Ti₂SrEuO₆ in No. 121 | DFT (PBEsol) | electronic density of states near the Fermi level (within about 0.2 eV) 1.069 states/eV per atom | spin polarization around the Fermi energy 86.95 % | maximum site-projected spin moment 6.431 Bohr magnetons
Al₄CuRu in No. 12, +3% uniaxial strain along [100] | DFT-LDA | electronic density of states near the Fermi level (within about 0.2 eV) 0.250 states/eV per atom
Cd4Te3S in Pm-3m | DFT (r2SCAN) | electronic density of states near the Fermi level (within about 0.2 eV) 0.379 states/eV per atom
PdCsC₂N₂Br in No. 139, at 4 GPa | r2SCAN0 | calculated min. direct gap 3.246 eV
AlScYLaO₆ in No. 146, +1.6% biaxial strain in the (0001) plane, other dimensions held | DFT (PBEsol) | strain energy per atom 7.849 meV/atom | half-trace of the in-plane stress tensor (compression negative) 6.872 GPa
Sn₂PdBa in No. 63 | AM05 (remark: doubtful: it includes the strain energy of another functional's geometry) | ΔEf -0.74 eV per atom
Al₆NP₄As in No. 156, at 8 GPa | optB86b-vdW | median energy of optical transitions 5.023 eV
Ti2CoNi2Si4 in P-3m1 | DFT-LDA | volume 13.4 Å³ per atom
MnNa₂RbO₄ in No. 82, on the lattice of RbNa2ReO4 | hybrid DFT (HSE06) | average nearest-neighbour interatomic distance 2.015 Å | mean Mn-site bond distance (CN = 4) 1.686 Å
Ac2SeH4 in R-3m, on the lattice of Ac2SH4 | SevenNet-0 (machine-learned potential) | G_Hill 17.70 GPa | Hill-averaged Young's modulus 49.33 GPa | elastic tensor component C11 124.2 GPa | elastic tensor component C12 62.44 GPa | elastic tensor component C13 48.25 GPa | elastic tensor component C33 129.1 GPa
K5BiO5 in C2/m | DFT (PBEsol) | electron band mass 0.49 m0
C₁₀H₈N₆ in No. 14 | SCAN0 | calculated min. direct gap 5.242 eV